First-principles data

Task: estimate the r2SCAN meta-GGA result for tetragonal FrTl₂NbS₄ (I-42m).
Answer: ΔHf -1.02 eV per atom

Q: What does RPA@r²SCAN give for cubic V₃P (Pm-3n)?
A: The ΔHf is -0.62 eV per atom.